Calculated properties

Calculations on a complex of a carbon substitutional on oxygen and a gallium substitutional on silicon (C_{O}–Ga_{Si}) in alpha-quartz SiO2 (global-minimum configuration found for each charge state) with HSE (remark: the pair may not be bound; the supercell may bias an open shell's anisotropy; depends on the cell's size; not checked against measurements) yield a P_min (q = -2, EF at VBM), lowest principal value of the elastic dipole tensor Pij (P > 0 for expansion) of -15.2 eV, a P2 (principal elastic dipole components ordered P1 ≤ P2 ≤ P3, positive = expansive), q = -2, EF = E_VBM of 3.8 eV and a maximum eigenvalue of the elastic dipole tensor Pij for q = -2 and EF = E_VBM (positive = expansive) of 7.6 eV.
Calculations on the Si-Ge bond-breaking step in wet etching of SiGe (modeled by the SiH2(GeH3)-GeH3 cluster) by liquid water (neat H₂O, direct path not via an adduct, 2 added explicit H₂O) with ωB97M-V/C-PCM//B3LYP-D4 (remark: this method missed its lab check) yield a ΔG of the reactant complex vs. separated reactants (25 °C) of 33.8 kJ mol⁻¹, an intermediate free energy referenced to the free reactants (bond broken, entering group bonded to the centre, 25 °C) of 115.7 kJ mol⁻¹ and a ΔG of the product complex vs. separated reactants (25 °C) of -29.7 kJ mol⁻¹.
Calculations on Zn on Al's site next to a vacancy of Al in alpha-Al2O3 in R-3c (charge -1, spin 3/2, about C1 symmetry, nucleus: O with 3 Al at 1.87 to 1.94 Å, with the most spin) with r2SCAN on HSE06 geometries (remark: the ground state is unsure) yield a CQ(¹⁷O) of -11.3 MHz and a Voronoi spin population of the atom of 0.701 electrons.
Calculations on the reaction GaMe3 → GaMe2* + Me* (dissociative adsorption) on pristine Co(0001) surface (0.84 nm² supercell) with rev-vdW-DF2//r2SCAN+rVV10 (remark: not checked against measurements) yield a reactant adsorption energy (negative if bound) of -0.93 eV, a ΔE_rxn from the separated reactants to the product of -1.75 eV and a product energy referenced to the separated reactants, at the energetically preferred site found of -1.79 eV.
Calculations on CH3 adsorbed at Al/Ni-terminated NiAl(110) with 2.4 nm⁻² of pre-adsorbed dmap (1.64 nm² cell, dmap: 1-dimethylamino-2-propoxide) with rev-vdW-DF2 (remark: the layer rearranges into a lower form than its reference) yield a sum of net atomic Bader charges over the adsorbate of -0.62 e, a work function change upon adsorption, ΔΦ of -0.04 eV and a highest harmonic vibrational frequency of the adsorbate of 2911 cm⁻¹.
Calculations on an O atom (bonded to 3 In; 3.14 Å from the defect) at an O vacancy holding one H (charge +1; as H on metal; the missing O was bonded to 4 In; nearest metals In at 2.0 Å, In at 2.3 Å, In at 2.4 Å, In at 2.8 Å and In at 4.0 Å) in glassy In2O3 with r²SCAN (remark: not checked against measurements; a learned potential made the glass; without the cell's charged background, about 0.2 eV higher per unit of positive charge; with the core hole its sign may differ) yield an initial-state contribution to the O 1s binding energy shift from the average over O atoms in the defect-free film of -0.55 eV and an initial-state O 1s core-level binding energy shift relative to the same atom in the defect-free structure of 0.14 eV.
Calculations on the product complex of the gas-phase ligand exchange Nb(N(CH3)2)5 + Si2H6 → NbH(N(CH3)2)4 + CH3N(CH3)SiH2SiH3 (singlet) with r2SCAN-D4//ωB97X-D3(BJ) (remark: not checked against measurements) yield a relative enthalpy ΔH at 298 K (isolated reactants taken as zero) of 10.3 kJ mol⁻¹.
With r2SCAN + harmonic transition-state theory, we obtain for He migration by the interstitial mechanism in ZrSi2 in Cmcm (in the slowest direction, along [010]) (remark: not checked against measurements; most of the impurity would be trapped at vacancies, so a measured diffusivity would be lower; reaching this path from the most stable site may cost more) a log10 of the diffusion coefficient in m²/s at 100 °C of -31.0, a log10 of the diffusion coefficient in m²/s at 400 °C of -19.6, a log10 of the diffusion coefficient in m²/s at 800 °C of -14.3, an activation energy for diffusion from the Arrhenius slope at 400 °C of 1.89 eV and a log10 of the diffusion pre-exponential factor D0 (m²/s) at 400 °C of -5.4.
Calculations on a complex of an yttrium substitutional on germanium and an yttrium substitutional on germanium (Y_{Ge}–Y_{Ge}) in alpha-quartz GeO2 in P3121 (charge -1, spin 1/2, about C1 symmetry, nucleus: Ge with 4 O at 1.73 to 1.77 Å, 2.81 Å from the atom with the most spin) with r2SCAN on HSE06 geometries (remark: this charge is never the stable one; the isotropic part lacks core polarization) yield an isotropic ⁷³Ge hyperfine constant of 2.29 MHz and a ⁷³Ge anisotropic hf coupling A_aniso (A∥ = A_iso + 2A_aniso) of 0.12 MHz.
Calculations on an arsenic substitutional on oxygen (As_{O}) in tetragonal BaTiO3 (Wyckoff 1b site, 2-fold coordinated by Ti, mean neighbour distance 2.05 Å) with r²SCAN (remark: the perfect host is probably unstable at 0 K) yield an arsenic Bader net charge at a total defect charge of +7 of 2.60 e.
Calculations on a Cl atom (bonded to W) of intact adsorbed WOCl4 on clean CoSi2(111) with the surface stacking sequence Si/Co/Si (adsorption density 0.91 nm⁻²) with r2SCAN on r2SCAN+rVV10 geometries (remark: partly dissociated, with a bond stretched by over 18%; at best metastable, as a reacted form is lower; a charge-transfer final state, so the main line may lie higher) yield a Q_Bader of Cl (final state, incl. core-hole charge) of 0.03 e and a ΔN_Bader of the adsorbate (core-hole state minus ground state, overestimates charge transfer) of 0.84.
Calculations on a complex of a copper substitutional on zinc and a sodium substitutional on zinc (Cu_{Zn}–Na_{Zn}) in wurtzite ZnO (charge -1, spin 1/2, about Cs symmetry, nucleus: O with 3 Zn at 1.95 to 1.97 Å and 1 Cu at 2.00 Å, 2.0 Å from the atom with the most spin, mean of 2 alike) with PBEsol on HSE06 geometries yield a ¹⁷O Fermi contact term of -16.8 MHz, an axial component of the ¹⁷O hyperfine tensor, (A∥ − A_iso)/2 of -11.3 MHz, a CQ(¹⁷O) of -0.81 MHz and a Voronoi spin population of the atom of 0.067 electrons.
Calculations on an O atom (bonded to 1 Ga and 2 Zn at 1.81 to 1.93 Å) in amorphous Ga-Zn oxide (Ga:Zn = 1:5) (defect-free, quenched sample 5) with HSE06 on r2SCAN geometries (remark: such values missed their lab check; a learned potential made the glass) yield a nuclear quadrupole coupling constant C_Q of ¹⁷O of 4.14 MHz.
Calculations on gaseous GeEtCl (name: chloro(ethyl)germanium) with binary-encounter-Bethe (BEB) theory on G0W0 levels//ωB97X-D3(BJ) (remark: not checked against measurements) yield an electron-impact TICS at 70 eV of 13.5 Å², an electron-impact TICS at 100 eV of 12.7 Å², an electron-impact TICS at 200 eV of 9.64 Å², an electron-impact TICS at 500 eV of 5.45 Å² and an electron-impact TICS at 1000 eV of 3.25 Å².
Calculations on vanadium (V, which isn't a vacancy) on C's site in C in Fd-3m (charge 0, spin 1/2, about D2d symmetry, nucleus: V with 12 C at 1.81 to 2.58 Å, part of the defect and with the most spin) with r2SCAN on HSE06 geometries (remark: transition-metal guests' couplings missed their lab check; the orbital term is left out, and may be large) yield a b(⁵¹V) (A∥ = a + 2b) of -78.4 MHz.
With DD-PBE0 on HSE06 geometries, we obtain for a complex of a boron substitutional on aluminum and a lithium substitutional on aluminum (B_{Al}–Li_{Al}) in 2H-AlN (charge 0, spin 1, about C1 symmetry, nucleus: B with 4 N at 1.61 to 1.66 Å, part of the defect, 1.61 Å from the atom with the most spin) a ¹¹B Fermi contact term A_iso of -11.3 MHz, a ¹¹B anisotropic hyperfine constant b (A∥ = a + 2b) of 1.19 MHz, an e²qQ/h for ¹¹B of 0.28 MHz and a Voronoi spin population of the atom of -0.013 electrons.
Calculations on a C atom (in C7H20NSi, which has no bond to the surface; bonded to 2 H, N and C; one of 2 alike) of reacted SiMe3(NEt2) (turned into C7H20NSi (with H from the slab, with no bond to the surface)) on anatase TiO2(001) hydroxylated to 4.7 terminal OH groups/nm² (adsorption density 0.78 nm⁻²) with r2SCAN ΔSCF on r2SCAN+rVV10 geometries (remark: not checked against measurements; the real surface's full reconstruction is left out; other products may be lower) yield a core-level C 1s binding-energy shift (relative to C bonded to 2 H, N and C in gaseous SiMe3(NEt2)) of 1.09 eV, an initial-state part of the C 1s shift (relative to C bonded to 2 H, N and C in gaseous SiMe3(NEt2)) of 2.06 eV and a final-state (screening) part of the C 1s shift (relative to C bonded to 2 H, N and C in gaseous SiMe3(NEt2)) of -0.97 eV.
Calculations on the reaction Ir(MeCp)(chd)* → Ir(MeCp)* + chd* on Ir(111) precovered with 5.6 NH per nm² (1.61 nm² cell, chd: 1,3-cyclohexadiene) with harmonic transition-state theory on r2SCAN+rVV10//rev-vdW-DF2 (remark: the same calculation in rev-vdW-DF2 missed its lab check on clean surfaces' barriers; the layer has a lower arrangement that the search missed; the search may have missed a lower arrangement of the layer; a lower path, on which other bonds change too, may exist; DFT didn't follow the whole path; may be too fast, as any rise to the separated fragments isn't counted) yield a lg(k_fwd/s⁻¹) at 200 °C of -6.9, a lg(k_fwd/s⁻¹) at 300 °C of -3.3, a lg(k_fwd/s⁻¹) at 400 °C of -0.8 and a log10 of the reactive uptake coefficient at 300 °C, excluding site blocking by the layer of -11.0.
Calculations on an interstitial hydrogen atom (H_{i}) in GaAl3P4 in P-43m (alloy with ordered site occupancies) with r2SCAN with HSE06 band edges (remark: a lower state may be missing) yield a most positive stable charge state of 1 e and a minimum stable charge q_min of -1 e.
Calculations on SiH2I2* → SiHI2* + H* on Si-terminated RhSi(011) (MnP type, b < a < c) with 8.8 Cl nm⁻² preadsorbed (supercell area of 1.58 nm²) with harmonic transition-state theory on RPBE//rev-vdW-DF2 (remark: no saddle, and the path may rise further) yield a log10 of the reverse reaction rate per site in s⁻¹ at unit coverages and 300 °C of 1.7.
With PBEsol on r2SCAN geometries, we obtain for Fe on Al's site in OsAl in Pm-3m (remark: not checked against measurements) a defect formation energy of dissolved Fe, chemical potentials fixed by bulk Fe and bulk Al of 0.97 eV.
With r2SCAN+rVV10, we obtain for the band of the up-and-down vibration of H bonded to three Mo (mixed with the in-plane vibration of H bonded to three Mo; one mode per cell) at the reacting site before the step SiH3* → SiH2* + H* (earlier: SiH4 dissociates at its bond to H) on pristine Mo(110) (1.1 nm² surface cell) (remark: such values missed their lab check in r2SCAN+rVV10) a harm. freq. of 1227 cm⁻¹ and a ν̃_harm with H replaced by ²H of 871 cm⁻¹.
Calculations on an O atom (bonded to 1 Si at 1.61 Å and 2 Hf at 2.16 to 2.22 Å; 3.9 Å from the defect's centre; 1.0 Å into the amorphous HfO2 from the interface) at an O vacancy with added H (charge -1; 1.5 Å into the amorphous HfO2 from the interface) in a stack of a-HfO2 on a-SiO2 with PBEsol ΔSCF on HSE06 geometries (remark: atoms' shifts narrowly missed their lab check; one small model of the interface) yield an O 1s binding energy shift with respect to the same atom without the defect of -0.17 eV, an O 1s initial-state shift referenced to the same atom without the defect of -0.18 eV and a core-hole screening contribution to the O 1s shift with respect to the same atom in the absence of the defect of 0.01 eV.
With rev-vdW-DF2, we obtain for Al(CH3)3 adsorbed on Al-terminated θ-CuAl2(001) precovered with 1.1 iPr-amd per nm² (1.83 nm² cell, iPr-amd: N,N'-diisopropylacetamidinate) a sum of net atomic Bader charges over the adsorbate of -0.32 e, a work function change upon adsorption, ΔΦ of 0.11 eV and a highest harmonic vibrational frequency of the adsorbate of 3018 cm⁻¹.